First-principles data

Q: What does r²SCAN give for V3Ag2 (Fmmm)?
A: The volume is 14.9 Å^3/atom.

Q: What does r2SCAN-L give for SnZr3O8 (No. 215)?
A: The volume is 11.3 Å^3/atom.

Q: What does HSE06 give for Cr3V (No. 71)?
A: The volume is 11.5 Å^3/atom.

Q: What does HSE06 give for PbGe3Se2Te2 (Cm)?
A: The volume is 27.4 Å^3/atom.

Q: What does r²SCAN give for Mo2BP (No. 194)?
A: The volume is 12.8 Å^3/atom.

Task: estimate the r2SCAN+SOC result for In4GaP4Bi (No. 44).
Answer: volume 26.8 Å^3/atom

Q: What does HSE06 give for Ga3AlBa2O8 (No. 1)?
A: The volume is 15.7 Å^3/atom.

Q: What does optB88-vdW give for orthorhombic bismuth metasilicate (No. 36) ([100] axis strained uniaxially by -3%)?
A: The volume is 14.3 Å^3/atom.